DFT results

rev-vdW-DF2 gives tetragonal Hf₂Si (I4/mcm, No. 140) (+2% strain applied along the [110] axis) a lowest zone-center optical phonon frequency (negative if imaginary) of 100.7 cm-1.
SOGGA11 gives trigonal SrV₂PdO₈ (P3̄, No. 147) an average electronic part of the relative permittivity of 5.380, an orientationally averaged refractive index in the long-wavelength limit of 2.320 and a signed birefringence (nε − nω) of -0.288.
HSE06 hybrid DFT gives CoPt5 (P4/mmm) an atomic volume of 15 Å³/atom.
HSE06 hybrid DFT gives tetragonal TaPd (P4/nmm, No. 129) (+1.6% [100] uniaxial strain, lateral dimensions fixed) (remark: without LO-TO splitting) a highest phonon wavenumber at q = 0 (without LO–TO splitting) of 199 cm-1.
PET-OMAD-S (machine-learned potential) predicts that orthorhombic K₂Tl₂SeS₃ (Fmm2, No. 42) has a formation enthalpy of -0.6 eV per atom.
HSE06 hybrid DFT predicts that rhombohedral In₄NP₃ (R3m, No. 160) ((0001) biaxial strain, ε = +1%) has a strain energy per atom of 2.130 meV atom⁻¹ and an average in-plane stress (tensile positive) of 1.469 GPa.
RPA@r2SCAN predicts that tetragonal Ti₂MoPd (P4/mmm, No. 123) has a formation enthalpy of -0.4 eV per atom.
optB88-vdW predicts that trigonal CaMg₅As₄ (P3̄m1, No. 164) ((101̄0) biaxial strain, ε = -3%) has an atomic volume of 22 Å³/atom.